With rev-vdW-DF2, we obtain for SiH on Cu(111) a shortest bond from adsorbate Si to surface Cu of 2.26 Å and a Si-H bond length within the adsorbate of 1.50 Å.